{"formula": "Au2TlRbI4", "sg": "I222", "xc": "TASK", "remark": "doubtful", "hole effective mass (harmonic mean over directions) [m_0]": 1.674}